DFT results

According to r2SCAN+rVV10, a Cl atom (bonded to 3 Ta of the surface) of the adsorbed product of the step SiH2Cl2 → SiH2Cl* + Cl* on clean (110) surface of tantalum (coverage 0.81 per nm²) (remark: the product may have lower forms) has a distance from Cl to the nearest surface Ta atom of 2.53 Å, a longest Cl–Ta bond length to the surface of 2.61 Å and a height above the topmost non-hydrogen atom of the adsorbate-free surface of 1.9 Å.